Calculations on orthorhombic BaPtSb₂ (Cmcm) with r2SCAN+rVV10 yield a mean Bader charge (Ba) of 1.30 e, a mean Bader charge (Pt) of -1.05 e and a mean Bader charge (Sb) of -0.12 e. With r2SCAN+rVV10, we obtain for trigonal Cs₃Ca₂MgCl₉ (P-3m1) a volume of 29 Å³ per atom.